Computed values

compound; symmetry; system; functional; remark; result; measured
La2PdAs; Cmcm; (001) surface, 4.4 Å film; r2SCAN; -; "⟨d_NN⟩ 2.836 Å; film thickness (nucleus to nucleus) 2.334 Å; shortest nearest-neighbor distance 2.793 Å"; -
zirconium titanium carbide (ZrTi2C3); I4/mmm; (110) slab, 8.9-Å-thick slab; r2SCAN; -; "⟨d_NN⟩ 2.147 Å; film thickness (nucleus to nucleus) 6.862 Å; shortest nearest-neighbor distance 2.082 Å"; -
intermetallic LaCoAl; P21/c; (010) slab, 8.8-Å-thick slab; HSE06; -; work function 3.18 eV; -
Mg2SiO4 (magnesium orthosilicate); Cmc21; B on the Si site, 1 in every 6 substituted; LMBJ; doubtful; calculated max. energy gap near E_F 3.572 eV; undoped Mg2SiO4 (forsterite, Pnma): band gap = 8.8 eV (298 K, approximate value)
lanthanum yttrium scandium telluride (La2Y3ScTe6); C2/m; Bi on the Y site (site 2 of 2), with 11.1% bismuth; PBEsol; -; D(E) averaged from about 0.4 eV below to about 0.4 eV above E_F 0.641 states/eV per atom; -
Ba3Sc2TaO9; P-3m1; neutral Sc vacancy, 30-atom cell, from the pure elements; r²SCAN+SOC; -; defect formation energy 15.62 eV; -
Pt2Se3Te; C2/m; sheet, 1 layer; mTASK; -; electron affinity χ 3.79 eV; -
Ti2C (dititanium carbide); I41/amd; Li on the Ti site, 1 in every 16 substituted; PBEsol; -; D(E) averaged from about 0.4 eV below to about 0.4 eV above E_F 0.632 states/eV per atom; -
SnGe2Se2Te; Cmc21; -; HSE06; -; calculated lowest direct band-gap energy E_dir 1.035 eV; -
AgCd2GaTe4; Pm; -; PET-MAD-S 1.6 (machine-learned potential); -; formation enthalpy -0.41 eV per atom; -
CsKO; C2/m; neutral K vacancy, 36-atom cell, from the pure elements; PBEsol; -; defect formation energy 2.02 eV; -
LiNaH6Si4O12; Cc; -; r2SCAN; -; "highest zone-center phonon frequency of the computed cell 3656 cm^-1; energy relative to the composition-weighted average of NaH3Si2O6 and LiH3Si2O6 in their Fdd2 forms 0.157 meV atom⁻¹"; -
intermetallic Ni2Cu7; P-31m; (10-10) slab, 11.2-Å-thick slab; PET-OMat-S (machine-learned potential); -; surface formation energy 1.93 J/m²; -
intermetallic Ag4Cu; C2/m; (100) slab, 9.4-Å-thick slab; r2SCAN; -; "⟨d_NN⟩ 2.691 Å; film thickness (nucleus to nucleus) 8.538 Å; shortest nearest-neighbor distance 2.474 Å"; -
MoSi2-type Ti2Pd; I4/mmm; Na substituting for Ti, 1 in 18; BEEF-vdW; doubtful; ΔE_sub 2.57 eV; -
intermetallic Zr2AgIn; I4/mmm; neutral Zr on the In site, 32-atom supercell, referenced to the pure elements; r²SCAN+SOC; -; defect formation energy 1.50 eV; -
beryllium zinc telluride (Be2ZnTe3); Cc; Al on the Zn site, 1 in every 6 substituted; HSE06; doubtful: it includes the strain energy of another functional's geometry; ΔE_sub 1.83 eV; -
intermetallic Sc6Ir5; Immm; -; HSE06; -; atomic volume 17.8 Å³ per atom; -
barium platinum oxide (Ba3PtO4); I4/mmm; neutral Pt monovacancy, 32-atom supercell, referenced to the pure elements; PBEsol; -; defect formation energy 1.91 eV; -
intermetallic Ti6Ir5; Cmmm; (010) slab, 19.0-Å-thick slab; PBEsol; -; D(E) averaged from about 0.2 eV below to about 0.2 eV above E_F 0.761 states/eV per atom; -
strontium tin germanide (SrSn2Ge2); P-3m1; (10-11) slab, 10.6-Å-thick slab; PBEsol+D3(BJ); -; work function 3.89 eV; -
intermetallic ZrPd2Cu; Pmmn; (100) slab, 4.6-Å-thick slab; r2SCAN; -; D(E) averaged from about 0.2 eV below to about 0.2 eV above E_F 0.464 states/eV per atom; -
intermetallic HfPt5Al; P4/mmm; neutral Al self-interstitial, 28-atom supercell, referenced to the pure elements; r²SCAN+SOC; doubtful: it includes the strain energy of another functional's geometry; defect formation energy -2.27 eV; -
SrTiO3 (strontium titanium oxide); R-3; (11-20) slab, 10.7-Å-thick slab; r2SCAN; -; surface formation energy 0.66 J/m²; -
lanthanum iridium platinum silicide (LaIrPtSi2); P4/nmm; -; r2SCAN; -; atomic volume 17.9 Å³ per atom; -
intermetallic Pu3Al; P4mm; -; rVV10; -; "D(E) averaged from about 0.4 eV below to about 0.4 eV above E_F 2.339 states/eV per atom; largest local spin magnetic moment μ_spin 3.645 μB"; -
iron aluminum silicide (Fe8Al2Si); C2/m; (001) slab, 10.6-Å-thick slab; N12; -; "D(E) averaged from about 0.2 eV below to about 0.2 eV above E_F 1.113 states/eV per atom; near-E_F spin polarization -5.94 %; largest local spin magnetic moment μ_spin 2.316 μB"; -
CoIn2; I4/mcm; (101) surface, 6.3 Å film; HSE06; -; calculated band gap 0.00 eV; -
indium nickel antimonide (InNiSb); F-43m; neutral Sb on the Ni site, 24-atom simulation cell; r²SCAN+rVV10; doubtful; D(E) averaged from about 0.4 eV below to about 0.4 eV above E_F 0.416 states/eV per atom; -
SrSbO2Cl; P21/m; (010) slab, 8.3-Å-thick slab; HSE06; -; electron affinity χ 1.85 eV; -
AuTi4C2Sb; P-6m2; neutral Au on the Sb site, 32-atom simulation cell; r²SCAN+SOC; -; D(E) averaged from about 0.4 eV below to about 0.4 eV above E_F 0.571 states/eV per atom; -
Ti4Pt2Si3Ge; Amm2; -; r2SCAN; -; "D(E) averaged from about 0.4 eV below to about 0.4 eV above E_F 0.581 states/eV per atom; modulus of rigidity (Hill average) 98.12 GPa; modulus of elasticity (Hill average) 248.2 GPa; energy relative to the composition-weighted average of Ti2PtSi2 and Ti2PtGe2 in their P4/mbm forms 1.083 meV atom⁻¹; Poisson's ratio (Hill) 0.265; polycrystalline P-wave velocity 6.112 km s⁻¹"; -